| compound | symmetry | system | method | remark | result |
|---|---|---|---|---|---|
| amorphous ternary oxide containing indium and gallium in a mole ratio of 2 to 1 | - | O atom (bonded to 2 In and 1 Ga; 3.76 Å from the defect) at interstitial H (charge -1; as H on metal; nearest metals In at 1.9 Å, In at 1.9 Å, Ga at 2.3 Å, In at 3.2 Å and Ga at 3.3 Å) | LAK on r2SCAN geometries | such values missed their lab check; a learned potential made the glass; usually not the lowest form at this charge | quadrupole coupling C_Q of ¹⁷O 4.03 MHz |
| Cl_O defect in a-Ga-Zn-O (Ga/Zn = 1/1) | - | O site, originally CN = 3 with r(O–Ga) = 1.85, 1.89 Å and r(O–Zn) = 1.97 Å | HSE06 hybrid DFT | a learned potential made the glass; not checked against measurements; one site in one model; one of its charges may have a lower form; includes a lasting rearrangement of the glass | transition level below conduction band (+1/-1) -0.29 eV |
| gas-phase abstraction reaction of MoO2Cl2 with GeH3 to give MoO2Cl and GeH3Cl | - | - | r2SCAN-D4//ωB97X-D3(BJ) | the same calculation in ωB97M-V missed its lab check on transition metals' reaction enthalpies | reaction enthalpy at 298 K 27.6 kJ/mol |
| clean iridium (111) surface | - | ordered monolayer of the phosphonic acid C11H26NO3P (R-PO(OH)2 → RPO3H* + ½ H2, R = 11-aminoundecyl), 4.49 × 10¹⁴ molecules/cm², 2 per cell | r2SCAN+rVV10 on rev-vdW-DF2 geometries | not checked against measurements | work function of the uncoated surface 5.64 eV |
| bulk solid phase of CuCl | F-43m | etch reaction CuCl(s) + 2 NMe3(g) → CuCl(NMe3)2(g) | ωB97M-V//r2SCAN+rVV10 | only r2SCAN+rVV10 has a lab check's verdict | overall reaction energy per atom removed 0.08 eV |
| gaseous Cu(acac)(thf) | - | name: (acetylacetonato)(tetrahydrofuran)copper | ωB97M-V without VV10//ωB97X-D3(BJ) | not checked against measurements | mean static electronic polarizability 21.7 Å³ |
| hexagonal La2O3 | - | nearest-neighbor Hf_La–Sr_La pair, charge -2, on the O site with 4 La at 2.37 to 2.45 Å, atom: Hf with 6 O at 2.08 to 2.18 Å, part of the defect | r2SCAN ΔSCF | such values missed their lab check, which had only other elements; the frozen core may make Hf's shifts 10 to 20% too large | core-level Hf 4f binding-energy shift (relative to Hf on La's site at charge +1) -0.69 eV; initial-state part of the Hf 4f shift (relative to Hf on La's site at charge +1) -0.40 eV; final-state (screening) part of the Hf 4f shift (relative to Hf on La's site at charge +1) -0.29 eV |
| interstitial O near the interface of amorphous SiO2 on amorphous InGaZnO4 (model 2) | - | 5.2 Å into the amorphous InGaZnO4 from interface 2, bonded to 1 O at charge +2, bonded to 1 Si + 2 Zn at charge -2 | HISS | one site in one model; the glass itself may hold the carrier; its depth differs with its charge; the same calculation in HSE06 missed its lab check | transition level above valence band of amorphous InGaZnO4 (+2/+1) 0.91 eV |
| homogeneous gas-phase protolytic reaction between W(NH2)3Br2 and NH3 producing W(NH2)4Br and HBr | - | - | CCSD(T)//ωB97X-D3(BJ) | the same calculation in ωB97M-V missed its lab check on transition metals' reaction enthalpies; strong spin-orbit coupling is left out | reaction enthalpy at 298 K 65.1 kJ/mol |
| bare Al(111) | - | S atom (in F3S, which has no bond to the surface; bonded to 3 F) of reacted SF6 (split into F3S (with no bond to the surface) and 3 × F (on Al)), coverage 0.91 per nm² | RPBE ΔSCF on r2SCAN+rVV10 geometries | its lab check passed, but had no case like this; other products may be lower; a charge-transfer final state, so the main line may lie higher | core-level S 2p3/2 binding energy (from the Fermi level, calibrated to one measured line) 166.38 eV |
| amorphous In-Zn oxide (In:Zn = 1:1) | - | O atom (neighbours Zn at 2.03 Å (which has 4 O), Zn at 2.03 Å (4 O), In at 2.12 Å (5 O), In at 2.21 Å (5 O)), defect-free, quenched sample 7, 1 eV broadening, energy scale calibrated to ZnO's measured peak | r2SCAN with half a core hole | such values missed their lab check; a learned potential made the glass | onset of the O K-edge absorption (where the cross-section reaches 0.25 Mb) 531.21 eV; centroid of the O K-edge absorption (over 528 to 548 eV) 538.46 eV; peak energy of the O K-edge absorption (1st of 3 peaks) 534.8 eV; peak energy of the O K-edge absorption (2nd of 3 peaks) 538.6 eV; peak energy of the O K-edge absorption (3rd of 3 peaks) 542.9 eV |
| the reaction Si2Cl6* → SiCl2SiCl3* + Cl* on Si-terminated C54-TiSi2(111) precovered with 13.2 F per nm² | - | 1.36 nm² cell | harmonic transition-state theory on RPBE//rev-vdW-DF2 | the surface itself rearranges; the layer rearranges into a lower form than its reference; the layer has a lower arrangement that the search missed; counts from the reactant's rearranged layer; the top may be too high, as its layer is in a higher form than the reactant's; the search may have missed a lower arrangement of the layer; may include a further rebuilding of the surface; the layer is metastable; the barrier may be too low, as DFT didn't follow the whole path; may be too fast, as any rise to the separated fragments isn't counted; the reactant is unbound in this method, so this means little | log10 of the forward rate constant in s⁻¹ (200 °C) -3.1; log10 of the forward rate constant in s⁻¹ (300 °C) -0.3; log10 of the forward rate constant in s⁻¹ (400 °C) 1.7 |
| a-HfO2 dosed with 10.0 HCl per nm², starting from the bare surface | - | recoil ejection of HCl from the surface, 1.19 nm² cell at 0 K, HCl (no covalent bonds to the surface, Cl 1.31 Å under the highest atom) kicked as a whole along the outward normal | r2SCAN molecular dynamics | not checked against measurements; may be off, as the trajectory didn't conserve energy well; a learned potential made the glass | outward kinetic energy left to the HCl once it has escaped (estimated after a recoil of 0.4014 eV) 0.01 eV |
| β-Si3N4(0001) with surface densities of 6.0 nm⁻² for OH and 6.0 nm⁻² for NH | - | band of the antisymmetric N-C stretch of CH3 bonded to N (3 modes per cell) at the reacting site after the step O-H* + Hf(NMe2)4 → O-Hf(NMe2)3* + HNMe2, slab model with a cell area of 1.5 nm² | DFT (PBEsol) | not checked against measurements; the product may have lower forms | infrared intensity (per cell, field normal to the surface) 14 km/mol |
| molecule of O2 occupying an interstice of an amorphous InGaZnO4 network quenched at 270 kelvin per picosecond | - | average over sites adjacent to voids | HSE06 (relaxed in HSE06) | a learned potential made the glass; not checked against measurements; it may sooner change its charge at most sites; a lower hop is often missed; one hop doesn't show how mobile it is | lowest single-hop barrier (charge 0, O2 moves to another place) 1.59 eV |
| GaSe-supported ZrSSe layer (S-Zr-Se bottom to top) in AbbA BaC registry | - | stacking sequence read from the bottom up, capital letters denote anions, lattice-matched by strain | HSE06 on r2SCAN+rVV10 geometries | not checked against measurements | valence band maximum relative to the vacuum above (at 0.18 of the way from Γ to K) -6.327 eV; share of the valence band maximum on layer 1 from the bottom 89 %; share of the valence band maximum on layer 2 from the bottom 11 %; conduction band minimum relative to the vacuum above (at M) -5.023 eV; share of the conduction band minimum on layer 1 from the bottom 1 %; share of the conduction band minimum on layer 2 from the bottom 99 % |
| reaction RuCp2* → Ru(cyclo[CCHCHCHCH])(Cp)* + H* on Ru(0001) precovered with 7.5 CO per nm² | - | periodic surface cell of 1.59 square nanometres | harmonic transition-state theory on rev-vdW-DF2 | this method missed its lab check on clean surfaces' barriers; may be too fast, as any rise to the separated fragments isn't counted | log10 of the forward rate constant in s⁻¹ (200 °C) 10.0; log10 of the forward rate constant in s⁻¹ (300 °C) 10.6; log10 of the forward rate constant in s⁻¹ (400 °C) 11.0 |
| hydroxylated α-Al2O3(0001), with 15.3 bridging OH per nm² | - | O atom (in CH3AlClO3; bonded to C and O; accepting an H bond from O) of the adsorbed product of the step O-AlMeCl* + O3 → O-AlCl(OOOMe)* (earlier: AlMe2Cl monomer binds at O-H and loses Me as CH4), coverage 0.73 per nm² | r2SCAN ΔSCF on r2SCAN+rVV10 geometries | not checked against measurements; the product may have lower forms | initial-state part of the O 1s shift (relative to O bonded to O in gaseous O3) -2.31 eV |
| Si–Si bond oxidation by H2O2 in the presence of HCl in water (SiH2(SiH3)-SiH3 cluster model of Si) | - | 3 more explicit waters, c(etchant) = 1 mol/L, etchant preassembled, oxidation in one step | r2SCAN-D4/SMD//B3LYP-D4 | this method missed its lab check; another saddle is lower in this method | Gibbs energy barrier at 25 °C (largest rise from the reactants or any minimum reached first) 100.6 kJ/mol; log10 of the Eyring rate per bond in s⁻¹ (25 °C, 1 mol/L of preassociated etchant) -4.8 |
| HfC | Fm-3m, no. 225 | Rh_Hf | optB86b-vdW on r2SCAN geometries | not checked against measurements | solution energy (against bulk Rh and bulk Hf) 4.45 eV |
| amorphous In-Ga oxide (In:Ga = 1:5) | - | Ga atom (neighbours O at 1.80, 1.83 and 1.85 Å; H at 1.71 Å; nearest metal Ga at 3.04 Å; 1.71 Å from the defect) at an O vacancy holding two H (charge +2; as one H on metal and a hydroxyl; the missing O was bonded to 3 Ga; nearest metals Ga at 1.9 Å, Ga at 1.9 Å, Ga at 3.1 Å, Ga at 3.8 Å and Ga at 3.9 Å) | r2SCAN ΔSCF | not checked against measurements; a learned potential made the glass; without the cell's charged background, about 0.2 eV higher per unit of positive charge | core-level Ga 2p binding-energy shift (relative to its element's mean in the defect-free film) 0.39 eV |
| Si atom occupying an Ta site in amorphous Ta40W35Si25 | - | avg. over sites | PBEsol on r2SCAN geometries | not checked against measurements; a learned potential made the glass; only 2 sites gave a value; sites were chosen for an easy hop of the host's atom | barrier to hop into a neighbouring Ta vacancy 0.13 eV |
| amorphous Ga2O3 | - | O atom (bonded to 3 Ga; 3.15 Å from the defect) at interstitial H (charge +1; as a hydroxyl; nearest metals Ga at 2.4 Å, Ga at 2.5 Å, Ga at 3.0 Å, Ga at 3.1 Å and Ga at 3.2 Å) | LAK on r2SCAN geometries | such values missed their lab check; a learned potential made the glass | quadrupole coupling C_Q of ¹⁷O 4.31 MHz |
| baddeleyite (ZrO2) | - | Ag_Zr, charge +2, spin 1/2, about C1 symmetry, nucleus: Ag with 6 O at 1.96 to 2.10 Å, part of the defect, 2.87 Å from the atom with the most spin | HSE06 hybrid DFT | transition-metal guests' couplings missed their lab check; a lower, rearranged state exists | isotropic ¹⁰⁷Ag hyperfine coupling a 3.10 MHz; axial ¹⁰⁷Ag hyperfine coupling b (A∥ = a + 2b) -0.18 MHz |
| CdTe | - | Te_i, total spin moment of 0 μB in the +2 charge state and 1 μB in the +1 charge state | HSE06 + one-dimensional multiphonon theory | the same atoms are lower as another defect; one vibration describes it poorly; such values missed their lab check badly, and real capture can be far faster | direct multiphonon capture cross-section at 300 K (hole capture at charge +1) 1.7e-23 cm²; direct multiphonon capture cross-section at 450 K (hole capture at charge +1) 5.3e-21 cm²; direct multiphonon capture coefficient at 300 K (hole capture at charge +1) 2.2e-16 cm³/s; activation energy of the capture cross-section near 300 K (hole capture at charge +1) 0.45 eV |
| clean AlN(10-10) | - | ordered monolayer of the carboxylic acid C7H5F9O2 (R-COOH → RCOO* + H*, R = 1H,1H,2H,2H-perfluorohexyl, H* on a surface anion) | BEEF-vdW on rev-vdW-DF2 geometries | this kind of calculation missed its lab check | packing density with the lowest energy per molecule (out of 2.16, 2.59 and 3.24) 3.24 molecules/nm² |
| Ga_Al near the interface of Al2O3-capped, cation-terminated In0.5Ga0.5As(001) | - | 6.0 Å into the amorphous Al2O3 from interface 2, the lower cation-terminated (001) face of In0.5Ga0.5As against Al2O3, at a site bonded to 5 O | r2SCAN meta-GGA | one site in one model; shallow levels aren't counted | stable charge across the gap of In0.5Ga0.5As 0.00 e |
| a-GeS2 | - | one CO2 molecule, most favorable site in one cell, center to nearest glass atom 3.14 Å before insertion, shortest contact after insertion 3.13 Å for O–S, no thermal motion | r2SCAN+rVV10 | a learned potential made the glass | harmonic wavenumber of the guest with the glass held still (7th highest mode) 60 cm-1; harmonic wavenumber of the guest with the glass held still (8th highest mode) 50 cm-1; harmonic wavenumber of the guest with the glass held still (9th highest mode) 40 cm-1 |
| the gas-phase protolysis Ta(CH3)3ClI + HI → Ta(CH3)3I2 + HCl | - | - | transition-state theory with Eckart tunneling on PW6B95-D3(BJ)//ωB97X-D3(BJ) | the same calculation in ωB97M-V missed its lab check on rates | log10 of the rate constant in cm³ molecule⁻¹ s⁻¹ (100 °C, high-pressure limit) -22.1; log10 of the rate constant in cm³ molecule⁻¹ s⁻¹ (200 °C, high-pressure limit) -20.4; log10 of the rate constant in cm³ molecule⁻¹ s⁻¹ (300 °C, high-pressure limit) -19.2; log10 of the rate constant in cm³ molecule⁻¹ s⁻¹ (400 °C, high-pressure limit) -18.3 |
| a Si dangling bond (backed by three O) near the interface of nitrided SiO2 on Si0.75Ge0.25(110) strained to Si | - | 6.1 Å into the amorphous SiO2 from interface 1, total charge 0, reaction: Si• + H2O → Si-OH + H | HSE06 hybrid DFT | one path at one site in one model; the bonds that change differ from those named; only one step of a longer route, starting from an intermediate; the products have a lower arrangement; not checked against measurements | reverse barrier 0.88 eV |
| CoSi2(111) (bare, Si-Co-Si termination) | - | surface Si atom (bonded to 3 Co and 2 Si, and to Cl of the adsorbate; level with the adsorbate-free surface's top heavy atom; one of 2 alike) beside intact adsorbed MoCl5, at a coverage of 0.91/nm² | r2SCAN+rVV10 | at best metastable, as a reacted form is lower | shortest bond length Si-Co 2.20 Å; longest bond length Si-Co 2.33 Å; shortest bond length Si-Si 2.55 Å; longest bond length Si-Si 2.57 Å; bond length Si-Cl (to the adsorbate) 2.46 Å |
| bare Ge(100), with buckled dimers (p(2×2)) | - | N atom (in C2H6N; bonded to 2 C, and to Ge of the surface) of the adsorbed product of the step ZrCp(NMe2)3 → Zr(C5H5)(NMe2)2* + NMe2*, coverage 0.78 per nm² | HSE06 ΔSCF on r2SCAN+rVV10 geometries | its lab check passed, but had no case like this; the product may have lower forms | core-level N 1s binding energy (from the vacuum level of the adsorbate-free surface, calibrated to one measured line) 402.50 eV |